Simulation summary

1. surface reaction CH3CH2OH_ads → CH2CH2OH_ads + H_ads on Rh(111) with 3.0 × 10¹⁴ cm⁻² of preadsorbed CH2CHCH2, A = 1.01 nm²: rev-vdW-DF2 (remark: this method missed its lab check on clean surfaces' barriers; any barrier to entering the layer is left out) transition-state energy relative to the gas-phase reactant 0.28 eV
2. the reaction HCHO* → CH2* + O* on Ir(111) precovered with 1.9 (MeCp) per nm², 1.61 nm² cell: RPBE//rev-vdW-DF2 (remark: any barrier to entering the layer is left out) transition-state energy relative to the gas-phase reactant 0.97 eV
3. reaction HI* → H* + I* on Ni-terminated δ-Ni2Si(100) (axes b < a < c) precovered with 6.7 I per nm², A = 1.05 nm²: r2SCAN+rVV10//rev-vdW-DF2 (remark: the same calculation in rev-vdW-DF2 missed its lab check on clean surfaces' barriers; the barrier may be too high, as the path starts above the reactants' lowest state; any barrier to entering the layer is left out; the saddle is mainly another motion than the bond's breaking) transition-state energy relative to the gas-phase reactant -0.34 eV
4. the reaction SiH3CH3* → SiH2CH3* + H* on Si-terminated CoSi2(111) precovered with 9.9 Cl per nm², 1.12 nm² cell: optB88-vdW//rev-vdW-DF2 (remark: the same calculation in rev-vdW-DF2 missed its lab check on clean surfaces' barriers; the layer has a lower arrangement that the search missed; the surface itself rearranges; the layer rearranges into a higher form than its reference, and a lower one may exist; may include a further rebuilding of the surface) transition-state energy relative to the gas-phase reactant 2.19 eV